{"formula": "bare copper(111)", "case": "reaction Ru(PhEt)(Et-chd) → Ru(Et-chd)* + PhEt* (Ru(PhEt)(Et-chd) = (1-ethyl-1,4-cyclohexadiene)(ethylbenzene)ruthenium) at a full inhibitor layer of aniline (bound by aniline → C6H6N* + ½ H2; 5.4 per nm²), 1.48 nm² supercell, gas pressure 10 Pa", "xc": "transition-state theory on optB88-vdW//r2SCAN+rVV10", "remark": "not checked against measurements; a by-product's leaving isn't counted; a higher saddle may lie on the way; a surface atom is drawn up, over an unknown barrier; from a constrained structure, not a true saddle; the product can fall back, so it assumes a further step that takes 1 s; with estimated vibrations", "log10 of the net rate per site in s⁻¹ at 150 °C, ignoring competing reactions": -26.8, "log10 of the net rate per site in s⁻¹ at 250 °C, ignoring competing reactions": -24.0, "log10 of the net rate per site in s⁻¹ at 350 °C, ignoring competing reactions": -22.1}
{"formula": "bare ruthenium(0001)", "case": "reaction [C6H17N2Si]* + Ru(cymene)(chd) → [C6H17N2Si]Ru(cymene)* + chd (Ru(cymene)(chd) = (1,3-cyclohexadiene)(p-cymene)ruthenium) at a full inhibitor layer of bis(dimethylamino)dimethylsilane (bound by SiMe2(NMe2)2 → SiC6H17N2* + ½ H2; 1.9 per nm²), 1.57 nm² supercell, gas pressure 10 Pa", "xc": "transition-state theory on optB88-vdW//r2SCAN+rVV10", "remark": "not checked against measurements; no saddle was found; the products lie above the transition state; with estimated vibrations", "log10 of the net rate per site in s⁻¹ at 150 °C, ignoring competing reactions": -26.3, "log10 of the net rate per site in s⁻¹ at 250 °C, ignoring competing reactions": -20.9, "log10 of the net rate per site in s⁻¹ at 350 °C, ignoring competing reactions": -17.3}
{"formula": "bare molybdenum(110)", "case": "reaction C11H19O2* + H2 → Hthd + H* at a full inhibitor layer of 2,2,6,6-tetramethyl-3,5-heptanedione (enol) (bound by Hthd → C11H19O2* + ½ H2; 1.3 per nm²), 1.54 nm² supercell, gas pressure 10 Pa", "xc": "transition-state theory on r2SCAN+rVV10", "remark": "this method missed its lab check on layers' densities and losses; a bond of the adsorbed molecule is much longer than in the gas; a higher saddle may lie on the way", "log10 of the net rate per site in s⁻¹ at 150 °C, ignoring competing reactions": -28.0, "log10 of the net rate per site in s⁻¹ at 250 °C, ignoring competing reactions": -20.7, "log10 of the net rate per site in s⁻¹ at 350 °C, ignoring competing reactions": -15.9, "log10 of the net rate per site in s⁻¹ at 450 °C, ignoring competing reactions": -12.4}
{"formula": "amorphous Si3N4 with 4.3 F and 4.3 NH per nm²", "case": "reaction Ru(EtCp)2 → Ru(EtCp)* + EtCp* (opening one of the surface's Si-N bonds; Ru(EtCp)2 = bis(ethylcyclopentadienyl)ruthenium), 1.16 nm² cell, gas at 10 Pa", "xc": "transition-state theory on HSE06-D3(BJ)//r2SCAN+rVV10", "remark": "r2SCAN+rVV10 missed its lab check on sticking probabilities; crowded by its periodic images; its edge-sharing tetrahedra may be unusually reactive; one patch of a glass that a learned potential made; the product can fall back, so it assumes a further step that takes 1 s; the slab has a lower form; with estimated vibrations", "log10 of the net rate per site in s⁻¹ at 150 °C, ignoring competing reactions": -34.3, "log10 of the net rate per site in s⁻¹ at 250 °C, ignoring competing reactions": -30.4, "log10 of the net rate per site in s⁻¹ at 350 °C, ignoring competing reactions": -27.7, "log10 of the net rate per site in s⁻¹ at 450 °C, ignoring competing reactions": -25.7}
{"formula": "amorphous HfO2 with 6.7 OH per nm²", "case": "reaction O-H* + Hf(NMe2)4 → O-Hf(NMe2)3* + HNMe2 (Hf(NMe2)4 = tetrakis(dimethylamido)hafnium) at a full inhibitor layer of phenylphosphonic acid (bound by PhPO3H2 + OH* → PC6H5O3* + H* + H2O; 3.3 per nm²), less one molecule per cell,, 1.19 nm² cell, gas at 10 Pa", "xc": "transition-state theory on rev-vdW-DF2//r2SCAN+rVV10", "remark": "not checked against measurements; one patch of a glass that a learned potential made; with estimated vibrations", "log10 of the net rate per site in s⁻¹ at 150 °C, ignoring competing reactions": -4.5, "log10 of the net rate per site in s⁻¹ at 250 °C, ignoring competing reactions": -4.7, "log10 of the net rate per site in s⁻¹ at 350 °C, ignoring competing reactions": -4.8}
{"formula": "TiN (100), bare", "case": "reaction CCTBA → Co2(CO)5(C6H10)* + CO* (CCTBA = dicobalt hexacarbonyl tert-butylacetylene) at a full inhibitor layer of butanethiol (bound by BuSH → C4H9S* + ½ H2; 5.6 per nm²), less one molecule per cell,, 1.78 nm² supercell, gas pressure 10 Pa", "xc": "transition-state theory on r2SCAN+rVV10", "remark": "not checked against measurements; from a constrained structure, not a true saddle; its electronic state is in doubt; the final products' energy is unknown; the reference layer relaxed to a lower form; with estimated vibrations", "log10 of the net rate per site in s⁻¹ at 150 °C, ignoring competing reactions": -53.9, "log10 of the net rate per site in s⁻¹ at 250 °C, ignoring competing reactions": -44.0, "log10 of the net rate per site in s⁻¹ at 350 °C, ignoring competing reactions": -37.3}
{"formula": "wz-CoO(0001) with 5.7 bridging OH nm⁻², as a model of the native oxide on cobalt", "case": "reaction [C4H9O3P]H* + MoO2Cl2 → [C4H9O3P]MoOCl2(OH)* at a full inhibitor layer of butylphosphonic acid (bound by BuPO3H2 → PC4H10O3* + H*; 2.8 per nm²), 1.40 nm² supercell, gas pressure 10 Pa", "xc": "transition-state theory on HSE06-D3(BJ)//r2SCAN+rVV10", "remark": "not checked against measurements; a chelated product may be lower; its electronic state is in doubt; the product can fall back, so it assumes a further step that takes 1 s; with estimated vibrations", "log10 of the net rate per site in s⁻¹ at 250 °C, ignoring competing reactions": -8.8, "log10 of the net rate per site in s⁻¹ at 400 °C, ignoring competing reactions": -9.7, "log10 of the net rate per site in s⁻¹ at 550 °C, ignoring competing reactions": -10.2}
{"formula": "hydroxylated (0001) surface of hexagonal La2O3 with 10.0 OH groups per nm²", "case": "reaction Ru(EtCp)2 → Ru(EtCp)* + EtCp* (Ru(EtCp)2 = bis(ethylcyclopentadienyl)ruthenium), 1.20 nm² supercell, gas pressure 10 Pa", "xc": "transition-state theory on HSE06-D3(BJ)//r2SCAN+rVV10", "remark": "r2SCAN+rVV10 missed its lab check on sticking probabilities; crowded by its periodic images; the product can fall back, so it assumes a further step that takes 1 s; the saddle covers only part of the step; the slab has a lower form; the surface has many forms, and lower ones may exist; with estimated vibrations", "log10 of the net rate per site in s⁻¹ at 150 °C, ignoring competing reactions": -27.1, "log10 of the net rate per site in s⁻¹ at 250 °C, ignoring competing reactions": -24.5, "log10 of the net rate per site in s⁻¹ at 350 °C, ignoring competing reactions": -22.9, "log10 of the net rate per site in s⁻¹ at 450 °C, ignoring competing reactions": -21.8}